dried non-crystalline SiO₂ with strained, surface-exposed Si and free OH at an areal density of 1.4 nm⁻², O atom (in CH3O3S; bonded to S, and to Si of the surface) of reacted MeSO3H (split into CH3O3S (on Si) and H (on O)), coverage 0.69 per nm² by HSE06 ΔSCF on r²SCAN+rVV10 geometries (remark: its lab check passed, but had no case like this; one small patch, and a learned potential made the glass; the surface is metastable, as it has a lower form; other products may be lower) => E_B(O 1s) (adsorbate-free surface E_vac = 0, calibrated to one experimental line) 539.41 eV, oxygen 1s core-electron binding energy shift (ΔCEBE) from the same level in the substrate 1.25 eV
gas-phase ion-pair formation e⁻ + YH(OEt)2 → YH(OEt)⁺ + OEt⁻ + e⁻ by r²SCAN-D4//ωB97X-D3(BJ) (remark: not checked against measurements) => reaction threshold energy from thermochemistry at 0 K 8.82 eV
Li and Ta co-doped wurtzite GaN (8.33% and 8.33% of cation sites, respectively), stress-free, one quasi-random Ga40Li4Ta4N48 cell by r²SCAN+rVV10 (remark: not checked against measurements) => clamped static relative permittivity perpendicular to the c axis 10.71, ε_33^S (static) 14.93
the reaction AlCpCl* → AlCl* + (Cp)* on Al/Sc-terminated Al3Sc(111) by harmonic transition-state theory on r²SCAN+rVV10//rev-vdW-DF2 (remark: the same calculation in rev-vdW-DF2 missed its lab check on barriers) => base-10 logarithm of the forward reaction rate constant in s⁻¹ at 200 °C 8.7, base-10 logarithm of the forward reaction rate constant in s⁻¹ at 300 °C 9.3, base-10 logarithm of the forward reaction rate constant in s⁻¹ at 400 °C 9.7, log10 k_b (s⁻¹ per site, unit coverages) at 300 °C 3.5
a-In-Ga-O (cation ratio In:Ga = 3:1), O atom (bonded to 2 In and 1 Ga; 2.91 Å from the defect) at an O vacancy holding two H (charge 0; as two H on metals; the missing O was bonded to 1 In and 2 Ga; nearest metals Ga at 1.9 Å, Ga at 2.0 Å, In at 2.3 Å, In at 3.2 Å and Ga at 3.2 Å) by DFT (r2SCAN) (remark: such values missed their lab check; a learned potential made the glass) => ¹⁷O quadrupole coupling C_Q (eQV_zz/h) 4.74 MHz, asymmetry η_Q of the quadrupole coupling tensor 0.16
amorphous TiO₂ with 4.1 OH per 100 Å² of surface, MoO2Cl2 adsorbed on a full inhibitor layer of butanethiol (bound by BuSH + OH* → C4H9S* + H2O; 2.7 per nm²), less one molecule per cell,, 1.46 nm² cell by ωB97M-V//r²SCAN+rVV10 (remark: not checked against measurements; includes a rearrangement of the surface; one patch of a glass that a learned potential made) => ΔE_ads for the molecularly adsorbed state (negative = stable) -1.52 eV
gas-phase reaction NiCl2(NHMe2) → NiCl2 + HNMe2 by ωB97M(2)//PBE0-D3(BJ) (remark: this method missed its lab check) => bond strength as the dissociation enthalpy at T = 298 K 143.6 kJ mol⁻¹
B1 magnesia, H in an interstitial position, in its lowest form at each charge by DD-r²SCAN (remark: not checked against measurements) => triply degenerate eigenvalue of the elastic dipole tensor (q = -1, E_F = E_v, > 0 for dilatation of the crystal) 12.4 eV
m-zirconium oxide, Zr vacancy defect, net spin 1 μB at charge -1 and 0 μB at charge -2, in a metastable form at charge -1 by DD-r²SCAN + one-dimensional multiphonon theory with HSE06 coupling (remark: one charge is never the lowest (negative U); depends on where the coupling is taken; such values missed their lab check badly, and real capture can be far faster) => σ_n(T = 300 K) for direct multiphonon capture of an electron at a defect of charge -1 1.5e-24 cm²
Fe adatom on free-standing O-doped 1H-MoS₂ monolayer (one upper-face S replaced by O) by r²SCAN+rVV10 (remark: this method missed its lab check) => depth of the deepest binding site below the free-atom energy (positive if bound) 2.10 eV, penetration transition-state energy vs. free atom 0.80 eV, energy change on moving one Fe atom from the bulk to its most stable site 2.78 eV, transition-state energy for passing through the sheet, relative to bulk Fe 5.69 eV, relative energy of the deepest site (zero: adatom on pristine sheet) -0.03 eV, saddle-point energy for permeation through the sheet, relative to an adatom on the pristine sheet 2.88 eV
reactant complex of the gas-phase protolysis Rh(acac)(cod) + HI → Rh(cod)I + Hacac, singlet; Hacac: acetylacetone (enol), acac: acetylacetonate, cod: 1,5-cyclooctadiene by ωB97M-V//ωB97X-D3(BJ) (remark: not checked against measurements) => H − H(separated reactants) at 298 K -32.2 kJ mol⁻¹
otherwise H-covered Si(111), reaction B2H6(g) → BH3* + BH3(g) (dissociative adsorption) at two neighbouring top atoms (bare Si and bare Si), 1.15 nm² cell by r²SCAN+rVV10 (remark: the saddle covers only part of the step) => change in activation energy on including ZPE, with the adsorbed state as the initial state -0.10 eV, ZPE(TS) − ZPE(separated reactants) -0.10 eV
gas-phase dissociation Zr(iPr)(OMe)3 → Zr(OMe)3 + iPr by ωB97M-V//ωB97X-D3(BJ) (remark: not checked against measurements) => energy required to break the bond at T = 0 K 2.66 eV
outward N diffusion at Rh(111), the most weakly bound atom of an adsorbed layer of 5.3 N atoms/nm² (3 per cell), with the others left on the surface, from its most stable site 2.15 to 4.3 Å deep to that up to 2.15 Å deep by RPBE on rescaled rev-vdW-DF2 geometries (remark: not checked against measurements) => overall activation barrier E_a (not ZPE-corrected) 1.41 eV
Pt(MeCp)Me3 adsorbed on bare Ru(0001), coverage 0.99 per nm², intact by r²SCAN+rVV10 (remark: this method missed its lab check; partly dissociated, with a bond stretched by over 18%; at best metastable, as a reacted form is lower in r2SCAN+rVV10) => adsorption energy (negative if bound) -1.84 eV
gas-phase dissociative ionization e⁻ + Ga(EtCp)Me → GaMe + EtCp⁺ + 2 e⁻ by PBE0-D3(BJ)//ωB97X-D3(BJ) (remark: not checked against measurements; a ground state's spin is unsure) => reaction threshold energy from thermochemistry at 0 K 9.06 eV